DFT results

formula, symmetry, theory, remark, magnetization M [μB/atom]
GaCo4LiO8, P63mc, r2SCAN+U, -, 0.00
VMg2O3, P-3m1, r²SCAN, -, 0.00
Cr7KO12, R-3, r²SCAN, the magnetic order is undecided, 0.95
SiS2, P21/c, r2SCAN+rVV10, -, 0.00
In5CdS8, F-43m, r2SCAN+rVV10, -, 0.00
NaSiB3, R-3m, r²SCAN, -, 0.00
Be12BC5, P-3m1, r²SCAN, -, 0.00
Ni7O8, C2/m, r2SCAN+U, -, 0.00
Ni6PtO8, Fm-3m, r2SCAN+U, -, 0.00
MgGe4Te5, I4, r2SCAN+rVV10, -, 0.00
MgErRbCl6, P312, r2SCAN+rVV10, 4f moments left out, 0.00
zinc-blende MgSe, F-43m, r²SCAN, -, 0.00
wurtzite GaSb, P63mc, r2SCAN+rVV10, -, 0.00
BaC7, Cmmm, r²SCAN, -, 0.00
V3Na8KO3S9, Cmc21, HSE06, -, 0.00
LiI2, Cm, r2SCAN+D4, -, 0.00